Calculated properties

Zr4Mo3 (space group P6/mmm) was studied in DFT (r2SCAN), where its occupation n_4d per Zr atom equals 3.0, its centre of gravity of the occupied Zr 4d states with respect to the Fermi energy equals -1.40 eV, its occupation n_4d per Mo atom equals 5.3 and its centre of gravity of the occupied Mo 4d states with respect to the Fermi energy equals -2.01 eV. Rb3Bi2Cl9 (space group P321) was studied in r²SCAN+rVV10, where its occupation n_4p per Rb atom equals 6.0, its centre of gravity of the occupied Rb 4p states with respect to the top of the valence band equals -9.68 eV, its occupation n_6s per Bi atom equals 2.0, its centre of gravity of the occupied Bi 6s states with respect to the top of the valence band equals -9.10 eV, its occupation n_6p per Bi atom equals 1.9 and its occupation n_3p per Cl atom equals 5.5. Within DFT (r2SCAN), ScTiAl6 (space group P-6m2) is found to have an occupation n_3d per Sc atom of 2.2, a centre of gravity of the occupied Sc 3d states with respect to the Fermi energy of -2.28 eV, an occupation n_3d per Ti atom of 3.1, a centre of gravity of the occupied Ti 3d states with respect to the Fermi energy of -1.77 eV, an occupation n_3p per Al atom of 2.2 and a centre of gravity of the occupied Al 3p states with respect to the Fermi energy of -3.93 eV. C8H8BrNO2 (space group P2_1/c) was studied in r²SCAN+rVV10, where its occupation n_2p per C atom equals 2.6, its centre of gravity of the occupied C 2p states with respect to the top of the valence band equals -4.57 eV, its occupation n_1s per H atom equals 0.7, its centre of gravity of the occupied H 1s states with respect to the top of the valence band equals -4.68 eV, its occupation n_2p per O atom equals 4.3 and its centre of gravity of the occupied O 2p states with respect to the top of the valence band equals -3.33 eV. Within DFT (r2SCAN), Y5In4Ga (space group P4/mmm) is found to have an occupation n_4s per Ga atom of 1.2, a centre of gravity of the occupied Ga 4s states with respect to the Fermi energy of -6.56 eV, an occupation n_4p per Ga atom of 2.2 and a centre of gravity of the occupied Ga 4p states with respect to the Fermi energy of -2.23 eV. Y4Rh3Bi8 (space group P-4m2) was studied in r²SCAN+rVV10, where its occupation n_4d per Y atom equals 2.0, its centre of gravity of the occupied Y 4d states with respect to the Fermi energy equals -2.45 eV, its occupation n_4d per Rh atom equals 8.5, its centre of gravity of the occupied Rh 4d states with respect to the Fermi energy equals -2.55 eV, its occupation n_6s per Bi atom equals 1.7 and its centre of gravity of the occupied Bi 6s states with respect to the Fermi energy equals -11.13 eV. Within r²SCAN+rVV10, C5H5Br2N3 (space group Pbcn) is found to have an occupation n_4p per Br atom of 5.0 and a centre of gravity of the occupied Br 4p states with respect to the top of the valence band of -3.25 eV. Y2CrAgC (space group P4/mmm) was studied in DFT (r2SCAN), where its occupation n_2p per C atom equals 3.4 and its centre of gravity of the occupied C 2p states with respect to the Fermi energy equals -2.85 eV. Within r²SCAN+rVV10, BaMo6Te6 (space group P-6) is found to have an occupation n_5p per Te atom of 4.5 and a centre of gravity of the occupied Te 5p states with respect to the Fermi energy of -3.47 eV. Ba2RhZnN (space group P2_1/m) was studied in r²SCAN+rVV10, where its occupation n_5p per Ba atom equals 6.0, its centre of gravity of the occupied Ba 5p states with respect to the Fermi energy equals -13.37 eV, its occupation n_4d per Rh atom equals 8.5, its centre of gravity of the occupied Rh 4d states with respect to the Fermi energy equals -2.25 eV, its occupation n_3d per Zn atom equals 10 and its centre of gravity of the occupied Zn 3d states with respect to the Fermi energy equals -7.11 eV. Mg2CuIn (space group I4/mmm) was studied in DFT (r2SCAN), where its occupation n_3d per Cu atom equals 9.8, its centre of gravity of the occupied Cu 3d states with respect to the Fermi energy equals -3.04 eV, its occupation n_5s per In atom equals 1.6, its centre of gravity of the occupied In 5s states with respect to the Fermi energy equals -5.93 eV, its occupation n_5p per In atom equals 3.4 and its centre of gravity of the occupied In 5p states with respect to the Fermi energy equals -2.87 eV. Within DFT (r2SCAN), Ba3Ag4Ge2 (space group C2/m) is found to have an occupation n_4p per Ge atom of 3.8 and a centre of gravity of the occupied Ge 4p states with respect to the Fermi energy of -1.43 eV.